Computed values

Compound & Symmetry & Method & Result \\
\hline
trigonal Ag$_{3}$SO$_{4}$ & P$\bar{3}$ & r2SCAN+D4 & mass per unit volume 6.25 g/cm³; formation energy with respect to competing phases 62 meV/atom \\
rhombohedral ScRu$_{2}$Pd$_{2}$Al$_{3}$ & R3m & r2SCAN & net magnetic moment μ 0.00 μB per atom \\
monoclinic BaSrAt$_{4}$ & Pm & r2SCAN+rVV10 & computed smallest valence-to-conduction band separation at the same k-point 3.28 eV \\
tetragonal Fe$_{4}$HfN$_{5}$ & I$\bar{4}$ & r2SCAN & enthalpy of formation -0.47 eV atom⁻¹ \\